First-principles data

compound	symmetry	system	functional	remark	base-10 logarithm of the mass-action constant for pair formation at 100 °C (dilute solution, concentrations per host atom)	base-10 logarithm of the mass-action constant for pair formation at 400 °C (dilute solution, concentrations per host atom)
molybdenum	Im-3m	Ru_Mo–F_Mo pair (with F off-center), 108 atoms in the defect-free supercell	r2SCAN meta-GGA	not checked against measurements; may include binding to the vacancy beside F; only an order of magnitude, with no vibrational entropy	6.4	3.9